Simulation summary

According to r2SCAN meta-GGA, K$_3$NaCu$_2$P$_2$ (Pm) has an avg. Bader charge (K) of 0.74 e, an avg. Bader charge (Na) of 0.81 e, an avg. Bader charge (Cu) of -0.11 e and an avg. Bader charge (P) of -1.40 e. At the r2SCAN meta-GGA level, Rh$_3$In$_2$Sn$_2$ (R$\bar{3}$m) shows a free-carrier plasma frequency of 3.91 eV, an rms band velocity at the Fermi level of 6.62 ×10⁵ m/s, a ρ$_0$ × λ of 23.1 ×10⁻¹⁶ Ω m², a minimum plasma frequency of 2.86 eV, a Drude plasma energy (maximum over directions) of 4.34 eV and a resistivity × MFP along the best axis of 19.3 ×10⁻¹⁶ Ω m². At the r2SCAN meta-GGA level, Pd$_5$GeSb (P4/mmm) shows an imaginary dielectric function ε$_2$ (interband only) at 0.5 eV of 75, an imaginary dielectric function ε$_2$ (interband only) at 0.75 eV of 57, an imaginary dielectric function ε$_2$ (interband only) at 1 eV of 38, an imaginary dielectric function ε$_2$ (interband only) at 1.25 eV of 30, an imaginary dielectric function ε$_2$ (interband only) at 1.5 eV of 27 and an imaginary dielectric function ε$_2$ (interband only) at 2 eV of 17. According to r2SCAN+U, Ra$_2$MnPuO$_6$ (Fm$\bar{3}$m) has a calculated direct gap E$_g$^dir of 1.01 eV and a calculated E$_g$ (with SOC) of 0.69 eV. According to r2SCAN+U, AgCu$_2$F$_6$ (C2/m) has a V$_{zz}$ at the Ag nucleus of -17.8 ×10²¹ V/m², an Ag quadrupolar asymmetry parameter η$_Q$ of 0.01, a V$_{zz}$ at the Cu nucleus of -22.2 ×10²¹ V/m², a Cu quadrupolar asymmetry parameter η$_Q$ of 0.06, an unsigned quadrupole coupling constant (QCC) of Cu of 118 MHz and a highest-frequency Cu NQR line of 59.2 MHz. According to r2SCAN+rVV10, VSb$_3$Se$_8$ (R$\bar{3}$m) has a modulus of rigidity (G) of 20.9 GPa, a tensile modulus of 52.1 GPa, a transverse contraction ratio of 0.25, a D$_{calc}$ of 5.64 g/cm³, a modulus of hydrostatic compression of 27.4 GPa and a universal anisotropy index A^U of 3.4. According to r2SCAN meta-GGA, BiCd$_4$O(BO$_3$)$_3$ (Cm) has a hull distance of 3 meV atom⁻¹, an E$_{coh}$ per atom of 4.84 eV per atom, a D$_{calc}$ of 6.42 g/cm³ and a formation enthalpy with spin-orbit coupling of -1.837 eV per atom. At the r2SCAN meta-GGA level, Ca$_2$LaYS$_4$ (P2/m) shows a V$_{zz}$ at the La nucleus of -1.37 ×10²¹ V/m², a La quadrupolar asymmetry parameter η$_Q$ of 0.69, an unsigned quadrupole coupling constant (QCC) of La of 6.83 MHz, a highest-frequency La NQR line of 1.39 MHz, a V$_{zz}$ at the Y nucleus of -0.84 ×10²¹ V/m² and an Y quadrupolar asymmetry parameter η$_Q$ of 0.20.